LiHgPb<sub>2</sub> (No. 123); r²SCAN; heat of formation -0.14 eV/atom
CoAg<sub>6</sub>Sn (No. 129); r²SCAN; D<sub>calc</sub> 9.77 g cm⁻³; energy above the convex hull of competing phases 60 meV atom⁻¹; E<sub>coh</sub> 3.09 eV/atom; density of states at the Fermi level 0.37 per eV per atom
B2 TiBe; GGA-PBEsol; heat of formation -0.14 eV/atom
SrZnO (No. 129); r²SCAN; D<sub>calc</sub> 5.69 g cm⁻³; energy above the convex hull of competing phases 46 meV atom⁻¹; E<sub>coh</sub> 3.98 eV/atom; density of states at the Fermi level 0.11 per eV per atom
Sr<sub>2</sub>WO<sub>4</sub>S (No. 33); r²SCAN; magnetic moment per atom 0.00 μB per atom
NaCl-type cobalt monocarbide; r²SCAN+rVV10; D<sub>calc</sub> 7.49 g cm⁻³; E<sub>coh</sub> 5.52 eV/atom; density of states at the Fermi level 0.694 per eV per atom
NbPdS<sub>3</sub> (No. 15); r²SCAN+rVV10; V/N 18.8 Å³/atom
LiCa<sub>6</sub>Ni<sub>5</sub>N<sub>6</sub> (No. 10); GGA-PBEsol; V/N 14.5 Å³/atom
beta-cristobalite aluminium phosphate; r²SCAN; computed electronic band gap 6.04 eV; vs experiment: AlPO4 (phase not stated): optical gap 8.1 eV
Be2AlO2N (Cmc21); r²SCAN; D<sub>calc</sub> 3.15 g cm⁻³; energy above the convex hull of competing phases 99 meV atom⁻¹; E<sub>coh</sub> 6.04 eV/atom
GaRuO<sub>4</sub> (No. 65); r²SCAN; maximum local magnetic moment 1.51 μB; net magnetization 0.00 T; energy change from FM to the most stable non-FM ordering -31 meV per magnetic atom
Ti<sub>5</sub>VNi<sub>4</sub> (No. 83); r²SCAN; maximum local magnetic moment 1.69 μB; net magnetization 0.06 T; spin polarization ratio at the Fermi energy (absolute value) 15 %; energy change from FM to the most stable non-FM ordering 35 meV per magnetic atom
Ta<sub>3</sub>Nb<sub>2</sub>Fe<sub>7</sub> (No. 164); r²SCAN; D<sub>calc</sub> 10.96 g cm⁻³; energy above the convex hull of competing phases 28 meV atom⁻¹; E<sub>coh</sub> 5.82 eV/atom; density of states at the Fermi level 0.72 per eV per atom
strontium hexaaluminate (SrAl<sub>12</sub>O<sub>19</sub>), (10-13)-oriented surface; r²SCAN (remark: may be polar); E<sub>surf</sub> 2.36 J/m2
TaRe<sub>4</sub>C<sub>5</sub> (No. 38); r²SCAN; shear elastic modulus 276 GPa; Young modulus 676 GPa
HfSnMoTe<sub>6</sub> (No. 6); r²SCAN+rVV10; magnetic moment per atom 0.00 μB per atom